Computed values

With r²SCAN, we obtain for the Rh-O pair (Rh on Cu's site and interstitial O) in Cu (space group Fm-3m) (108-site supercell, 2.06 Å apart, sharing 4 host neighbours, O beside 5 Cu) (remark: not checked against measurements) a pair binding energy (positive when binding is favorable) of -0.257 eV.